Computed values

DFT-LDA gives the (110) facet of Ga2GeTe [I-42d] (4.2 Å film) (remark: doubtful: it includes the strain energy of another functional's geometry) a surface energy of 0.56 J/m2.
PET-OMat-S (machine-learned potential) gives the (110) facet of intermetallic SrCa5Zn4 [P4/mmm] (10.4 Å film) a surface energy of 0.46 J/m2.
r²SCAN+rVV10 predicts that the (010) facet of intermetallic InAuNiSn [C2/m] (10.3 Å film) has a surface energy of 1.25 J/m2.
r²SCAN+SOC predicts that the (110) facet of intermetallic Ta4Mo5 [I4/mmm] (13.6 Å film) has a surface energy of 2.85 J/m2.
HSE06 hybrid DFT predicts that the (110) surface of AgAlTe2 [Pmn21] (7.9 Å film) has a surface energy of 0.21 J/m2.
r2SCAN meta-GGA predicts that the (001) facet of hafnium cobalt arsenide (HfCoAs) [Pnma] (10.7 Å film) has a surface energy of 2.36 J/m2.
DFT (PBEsol) gives the (001) facet of intermetallic Sc3Zr2Co2 [C2/m] (14.9 Å film) a surface energy of 1.55 J/m2.
r²SCAN+rVV10 predicts that the (100) facet of intermetallic Y2Ni2Cu3 [C2/m] (4.4 Å film) has a surface energy of 1.32 J/m2.
DFT-LDA predicts that the (110) facet of intermetallic Ba2ZnSn [Fm-3m] (11.6 Å film) (remark: doubtful: it includes the strain energy of another functional's geometry) has a surface energy of 0.55 J/m2.
HSE06 hybrid DFT gives the (11-20) facet of intermetallic Ag5Al3 [R3m] (5.8 Å film) (remark: doubtful: it includes the strain energy of another functional's geometry) a surface energy of 0.89 J/m2.
DFT (PBEsol) predicts that the (100) facet of intermetallic ScV2 [I4/mmm] (7.9 Å film) has a surface energy of 2.14 J/m2.
MACE-MPA-0 (machine-learned potential) predicts that the (10-10) facet of copper gold oxide (CuAuO2) [P63/mmc] (12.9 Å film) has a surface energy of 0.30 J/m2.
vdW-DF-C09 gives the (100) facet of intermetallic CrRh [Cmmm] (8.6 Å film) (remark: doubtful: it includes the strain energy of another functional's geometry) a surface energy of 3.48 J/m2.
r2SCAN meta-GGA gives the (10-10) surface of PtNi2Al3 [P-3m1] (3.6 Å film) a surface energy of 2.01 J/m2.
rev-vdW-DF2 predicts that the (0001) facet of intermetallic Ag3Sn [P63/mmc] (9.5 Å film) (remark: doubtful: it includes the strain energy of another functional's geometry) has a surface energy of 0.81 J/m2.
PET-OMAD-S (machine-learned potential) predicts that the (010) facet of zirconium tantalum germanide (Zr2Ta3Ge4) [P21/c] (3.5 Å film) has a surface energy of 2.27 J/m2.
GAM gives the (001) facet of intermetallic Pt3Ag2 [I4/mmm] (10.1 Å film) (remark: doubtful: it includes the strain energy of another functional's geometry) a surface energy of 0.71 J/m2.
DFT (PBEsol) gives the (010) facet of scandium gallium nitride (Sc4GaN5) [Immm] (6.7 Å film) a surface energy of 1.21 J/m2.
MACE-MPA-0 (machine-learned potential) predicts that the (110) surface of Mg2RhAu [P4/mmm] (13.7 Å film) has a surface energy of 1.05 J/m2.
DFT (PBEsol) predicts that the (010) surface of Bi2O3 [Pbcn] (7.8 Å film) has a surface energy of 0.27 J/m2.
r²SCAN+D3(BJ)-ATM gives the (11-20) facet of Ba2Zn2O2SeTe [P3m1] (4.2 Å film) a surface energy of 0.49 J/m2.
MACE-MPA-0 (machine-learned potential) predicts that the (11-20) facet of intermetallic NiCu5 [P-3m1] (5.0 Å film) has a surface energy of 1.67 J/m2.
DFT-LDA predicts that the (001) facet of lithium oxide (Li2O) [P42/mnm] (10.7 Å film) (remark: doubtful: it includes the strain energy of another functional's geometry) has a surface energy of 1.34 J/m2.
r2SCAN meta-GGA gives the (100) surface of V7Ru [I4/mmm] (10.5 Å film) a surface energy of 2.83 J/m2.